a-HfO<sub>2</sub>/ML-MoS<sub>2</sub>, S vacancy (charge -2; spin moment 2 μB; 1.5 Å into the monolayer MoS2 from the interface; nearest its centre are Mo at 2.3 Å, Mo at 2.4 Å and Mo at 2.5 Å) in a stack by PBEsol on HSE06+D3(BJ) geometries (remark: atoms' shifts narrowly missed their lab check; one small model of the interface) → defect-induced S 2p core-level binding energy shift (initial-state approximation, mean of 2 atoms at 3.2 Å from the defect centre) -0.66 eV, defect-induced O 1s core-level binding-energy shift without final-state effects, for an individual atom 3.4 Å from the defect centre -0.12 eV, defect-induced Mo 3d core-level binding-energy shift without final-state effects, for an individual atom 3.9 Å from the defect centre -0.60 eV, defect-induced O 1s core-level binding-energy shift without final-state effects, for an individual atom 3.9 Å from the defect centre -0.12 eV, defect-induced Mo 3d core-level binding-energy shift without final-state effects, for an individual atom 4.0 Å from the defect centre -0.60 eV, defect-induced Hf 4f core-level binding-energy shift without final-state effects, for an individual atom 4.0 Å from the defect centre -0.06 eV